| formula | symmetry | system | functional | remark | result |
|---|---|---|---|---|---|
| Sn$_4$Se$_3$SC$_4$N$_4$F$_4$ | Pm | +1.5% biaxial strain in the (001) plane, other dimensions held | r2SCAN+rVV10 | - | average distance from each atom to its closest neighbor 1.705 Å; d$_{min}$(F–first shell) 2.199 Å; maximum first-shell F–neighbour separation r$_{max}$ 2.574 Å |
| β-Li3N | P63/mmc | +1.5% shear strain between [11-20] and [1-100] | HSE06 | - | average distance from each atom to its closest neighbor 2.032 Å; d$_{min}$(N–first shell) 2.015 Å; maximum first-shell N–neighbour separation r$_{max}$ 2.321 Å |
| Ni$_3$Mo | R$\bar{3}$m | on the lattice of MoPd3 | r2SCAN | - | average distance from each atom to its closest neighbor 2.749 Å; mean Ni-site bond distance (CN = 12) 2.763 Å |
| AlNi$_6$Te$_2$ | I4mm | +3% uniaxial strain along [001], other dimensions held | r2SCAN | - | average distance from each atom to its closest neighbor 2.510 Å; d$_{min}$(Ni–first shell) 2.487 Å; maximum first-shell Ni–neighbour separation r$_{max}$ 2.788 Å |
| Pb$_4$CdS$_3$Se$_2$ | I4/mmm | on the lattice of MgPb4S3Se2 | HSE06 | - | average distance from each atom to its closest neighbor 2.774 Å; mean Cd-site bond distance (CN = 2) 2.585 Å |
| WSr$_2$O$_4$ | I4/mmm | +3% biaxial strain in the (100) plane, other dimensions held | r2SCAN | - | average distance from each atom to its closest neighbor 2.189 Å; d$_{min}$(W–first shell) 1.988 Å; maximum first-shell W–neighbour separation r$_{max}$ 2.142 Å |
| C$_{18}$H$_{10}$Cl$_2$O$_2$S$_2$ | P$\bar{1}$ | +1.5% uniaxial strain along [100], other dimensions held | HSE06+D3 | - | average distance from each atom to its closest neighbor 1.264 Å; d$_{min}$(O–first shell) 1.224 Å; maximum first-shell O–neighbour separation r$_{max}$ 1.224 Å |
| Zn$_3$Ni$_4$Fe | P4/mmm | +2% biaxial strain in the (001) plane, other dimensions held | PBEsol | - | average distance from each atom to its closest neighbor 2.503 Å; d$_{min}$(Ni–first shell) 2.476 Å; maximum first-shell Ni–neighbour separation r$_{max}$ 2.653 Å |
| AuEu$_2$Ge | Fm$\bar{3}$m | +0.75% shear strain between [001] and [110] | PBEsol | - | average distance from each atom to its closest neighbor 3.144 Å; d$_{min}$(Eu–first shell) 3.144 Å; maximum first-shell Eu–neighbour separation r$_{max}$ 3.166 Å |
| Ga$_3$BN$_3$P | Cm | on the lattice of Al3BN3P | r2SCAN | - | average distance from each atom to its closest neighbor 1.803 Å |
| AgInSn | C2/m | +2% uniaxial strain along [001], other dimensions held | r2SCAN | - | average distance from each atom to its closest neighbor 2.847 Å; d$_{min}$(Ag–first shell) 2.811 Å; maximum first-shell Ag–neighbour separation r$_{max}$ 2.961 Å |
| Al$_3$Zn$_2$NiY$_3$ | P$\bar{6}$2m | +2% uniaxial strain along [0001], other dimensions held | r2SCAN | - | average distance from each atom to its closest neighbor 2.732 Å; d$_{min}$(Zn–first shell) 2.776 Å; maximum first-shell Zn–neighbour separation r$_{max}$ 2.999 Å |
| strontium molybdenum trioxide | Imma | +6.75% shear strain between [100] and [001] | r2SCAN | - | average distance from each atom to its closest neighbor 2.116 Å; d$_{min}$(O–first shell) 1.932 Å; maximum first-shell O–neighbour separation r$_{max}$ 2.053 Å |
| NiPd$_3$Fe$_3$Mn | Pmm2 | +2.4% biaxial strain in the (001) plane, other dimensions held | r2SCAN | - | average distance from each atom to its closest neighbor 2.641 Å; d$_{min}$(Ni–first shell) 2.591 Å; maximum first-shell Ni–neighbour separation r$_{max}$ 2.789 Å |
| La3Cu2Zn4 | C2/m | +3.6% shear strain between [100] and [010] | r2SCAN | - | average distance from each atom to its closest neighbor 2.763 Å; d$_{min}$(La–first shell) 3.126 Å; maximum first-shell La–neighbour separation r$_{max}$ 3.721 Å |
| CoFe5 | Amm2 | on the lattice of CoNi5 | PBEsol | doubtful | average distance from each atom to its closest neighbor 2.439 Å; mean Fe-site bond distance (CN = 12) 2.450 Å |
| CoNi4Fe3 | I4/mmm | on the lattice of CoPt4Fe3 | PBEsol | doubtful | average distance from each atom to its closest neighbor 2.642 Å; mean Ni-site bond distance (CN = 12) 2.659 Å |
| Co$_3$RuNbTa | R3m | +2.4% biaxial strain in the (11-20) plane, other dimensions held | PBEsol | - | average distance from each atom to its closest neighbor 2.526 Å; d$_{min}$(Nb–first shell) 2.793 Å; maximum first-shell Nb–neighbour separation r$_{max}$ 3.012 Å |
| akimotoite (MgSiO3) | R-3 | +3% biaxial strain in the (11-20) plane, other dimensions held | HSE06 | - | average distance from each atom to its closest neighbor 1.831 Å; d$_{min}$(Si–first shell) 1.773 Å; maximum first-shell Si–neighbour separation r$_{max}$ 1.846 Å |
| Au$_2$SrB$_2$ | Fddd | on the lattice of SrIr2B2 | r2SCAN | - | average distance from each atom to its closest neighbor 2.131 Å; mean Au-site bond distance (CN = 4) 2.259 Å |
| Zn$_2$Pt$_2$Co$_2$ZrHf | P$\bar{4}$m2 | on the lattice of HfZrCo2Ni2Zn2 | PBEsol | - | average distance from each atom to its closest neighbor 2.583 Å; mean Pt-site bond distance (CN = 8) 2.586 Å |
| antifluorite dimagnesium germanide | Fm$\bar{3}$m | on the lattice of Mg2Si | r2SCAN | - | average distance from each atom to its closest neighbor 2.740 Å; mean Ge-site bond distance (CN = 8) 2.740 Å |
| Ti2ZnN | P63/mmc | +2% biaxial strain in the (0001) plane, other dimensions held | r2SCAN | - | average distance from each atom to its closest neighbor 2.279 Å; d$_{min}$(N–first shell) 2.093 Å; maximum first-shell N–neighbour separation r$_{max}$ 2.093 Å |
| PtRu | Pm$\bar{3}$m | on the lattice of RuAl | r2SCAN | - | average distance from each atom to its closest neighbor 2.583 Å; mean Pt-site bond distance (CN = 8) 2.583 Å |
| Ir$_3$Fe | Pm$\bar{3}$m | +2.25% uniaxial strain along [110], other dimensions held | PBEsol | - | average distance from each atom to its closest neighbor 2.665 Å; d$_{min}$(Ir–first shell) 2.665 Å; maximum first-shell Ir–neighbour separation r$_{max}$ 2.725 Å |
| AlPtCoMn | F$\bar{4}$3m | +1% biaxial strain in the (110) plane, other dimensions held | PBEsol | - | average distance from each atom to its closest neighbor 2.567 Å; d$_{min}$(Al–first shell) 2.566 Å; maximum first-shell Al–neighbour separation r$_{max}$ 2.588 Å |
| MgB$_2$GeO$_6$ | R$\bar{3}$ | +4.5% shear strain between [1-100] and [0001] | HSE06 | - | average distance from each atom to its closest neighbor 1.493 Å; d$_{min}$(O–first shell) 1.373 Å; maximum first-shell O–neighbour separation r$_{max}$ 1.375 Å |
| Cs2TiF2I4 | C2/m | on the lattice of Cs2TiF2Br4 | r2SCAN | - | average distance from each atom to its closest neighbor 2.488 Å; mean distance between the I site and its first-shell neighbors 2.747 Å |
| cubic perovskite strontium ferrate(IV) | Pm$\bar{3}$m | +2% biaxial strain in the (001) plane, other dimensions held | r2SCAN | - | average distance from each atom to its closest neighbor 2.097 Å; d$_{min}$(Sr–first shell) 2.738 Å; maximum first-shell Sr–neighbour separation r$_{max}$ 2.765 Å |
| SnSeTe | - | 2D sheet | r2SCAN+rVV10 | - | average distance from each atom to its closest neighbor 2.812 Å; geometric thickness (center to center of the outermost atoms) 10.07 Å; a-axis length 3.963 Å; mean Sn-site bond distance (CN = 6) 2.837 Å |
| SnSO3 | P21/m | on the lattice of PbSO3 | r2SCAN | - | average distance from each atom to its closest neighbor 1.683 Å; mean Sn-site bond distance (CN = 9) 2.785 Å |
| MnBSbO | Pmc2$_1$ | on the lattice of MnBAsO | PBEsol | - | average distance from each atom to its closest neighbor 1.879 Å; mean Sb-site bond distance (CN = 5) 2.421 Å |